Calculations on TaNb$_2$WO$_8$ (#2) (under uniaxial strain of -3% in the [010] direction, other dimensions fixed) with r2SCAN (remark: doubtful) yield an energy relative to the unstrained cell of 14.26 meV/atom. With PBEsol, we obtain for an isolated sheet of Sb$_2$Te$_3$ (uniaxial strain ε$_{xx}$ = +0.8%, x ∥ shortest lattice vector) an energy relative to the unstrained cell of 0.272 meV/atom and a uniaxial stress, positive in tension of 0.465 N/m.